Computed values

Fe7InN2 (space group Fm-3m) was studied in r2SCAN, where its Fe–N nearest-neighbor distance equals 1.92 angstrom, its distance between nearest iron atoms equals 2.72 angstrom and its Fe–In nearest-neighbor distance equals 2.72 angstrom.